{"formula": "GaN", "case": "vacancy–Fe complex (V_N–Fe_Ga), charge +3, spin 5/2, about C3v symmetry, nucleus: Ga with 4 N at 1.93 to 2.08 Å, 4.41 Å from the atom with the most spin", "xc": "DD-PBE0 on HSE06 geometries", "e²qQ/h for ⁶⁹Ga [MHz]": 30.7, "integrated spin magnetization in the atom's Voronoi volume [electrons]": 0.019}
{"formula": "InGaZnO₄", "sg": "P2/m", "case": "Si–Li complex (Si_Ga–Li_Zn), Ga and Zn ordered in rows, charge +1, spin 1/2, about C1 symmetry, nucleus: Ga with 4 O at 1.84 to 1.87 Å, 2.66 Å from the atom with the most spin", "xc": "hybrid DFT (HSE06)", "e²qQ/h for ⁶⁹Ga [MHz]": 8.55, "quadrupolar asymmetry parameter ηQ": 0.60, "integrated spin magnetization in the atom's Voronoi volume [electrons]": -0.004, "s-orbital spin population in the atom's PAW sphere [electrons]": -0.002, "atomic p spin population ρp (PAW sphere) [electrons]": -0.004, "Nd↑ − Nd↓ in the atom's PAW sphere [electrons]": 0.001}
{"formula": "beta-Ga₂O₃", "sg": "C2/m", "case": "W substitutional on Ga, charge +2, spin 1/2, on the Ga site with 6 O at a mean 2.00 Å, about Cs symmetry, nucleus: Ga with 6 O at 1.90 to 2.12 Å, 3.14 Å from the atom with the most spin, mean of 2 alike", "xc": "DD-PBE0 on HSE06 geometries", "e²qQ/h for ⁶⁹Ga [MHz]": 13.7, "integrated spin magnetization in the atom's Voronoi volume [electrons]": 0.014}